DFT results

crystal	space group	system	method	change of the net moment by a vacancy [μB]
monoclinic Cu₂PdTe₆	P2₁/c	neutral Te vacancy	r2SCAN+rVV10	0.00
Cd3ZnSe4	P-43m	neutral Se vacancy	r2SCAN+rVV10	0.00
scheelite-type HfGeO₄	-	neutral O vacancy	HSE	0.00
cubic CoRh₂O₄	Fd3̄m	neutral O vacancy	r²SCAN	0.00
monoclinic CuSi₂P₃	Cc	neutral Cu vacancy	r²SCAN	0.00
YCrO4F	P21/c	neutral Cr vacancy	r²SCAN	0.00
Zr3CdN	Pm-3m	neutral N vacancy	r²SCAN	0.00
Pb5HfTi4O15	Cm	neutral O vacancy	r2SCAN+U	0.00
rhombohedral SrZrP₂	R3̄m	neutral Sr vacancy	r²SCAN	0.00
tetragonal LaInO	P4/nmm	neutral La vacancy	r²SCAN	0.00
tetragonal Al₂TeS₂	I4₁md	neutral S vacancy	r²SCAN	0.00
K4UO5	P-1	neutral O vacancy	r²SCAN	1.99
rhombohedral VMnFe₄Si₂	R3̄m	neutral Fe vacancy	r²SCAN	-2
tetragonal NaCuTe	P4/nmm	neutral Cu vacancy	r2SCAN+rVV10	0.00
Sc2InSe	P4/nmm	neutral Se vacancy	r²SCAN	0.00
rhombohedral Ti₃N₂	R3̄c	neutral N vacancy	r²SCAN	0.00
tetragonal Nb₅Ga₃	I4/mcm	neutral Nb vacancy	r²SCAN	0.00
tetragonal NaCuSe	P4/nmm	neutral Se vacancy	r2SCAN+rVV10	0.00
PtS	P42/m	neutral S vacancy	HSE	0.00
Ag2ZnSnSeS3	Cm	neutral Zn vacancy	r2SCAN+rVV10	0.00
monoclinic Zn₃Te₂Se	Cc	neutral Zn vacancy	r2SCAN+rVV10	0.00
rhombohedral RaZn(CO₃)₂	R3̄	neutral O vacancy	r²SCAN	0.00
monoclinic Sr₂Mn(PO₄)(P₂O₇)	P2₁/c	neutral Mn vacancy	r2SCAN+U	-7
antiperovskite Ca₃BiN	-	neutral N vacancy	r2SCAN+rVV10	0.00
chalcopyrite ZnGeAs2	I-42d	neutral Zn vacancy	r2SCAN+rVV10	0.00
orthorhombic La₂ZrO₅	Pnma	neutral La vacancy	r²SCAN	1
rhombohedral Bi₃Sb	R3m	neutral Bi vacancy	r²SCAN	0.00
Al4As2O9	Pbam	neutral Al vacancy	r²SCAN	1
cubic V₆IrGa	Pm3̄	neutral vanadium vacancy	r²SCAN	1.02
orthorhombic Ni₂GaO₂(BO₃)	Pbam	neutral O vacancy	r2SCAN+U	0.00
orthorhombic Sc₂CuSe	Cmcm	neutral Cu vacancy	r²SCAN	0.58
trigonal Ti₇W₆O₃₀	P3	neutral O vacancy	r²SCAN	2.15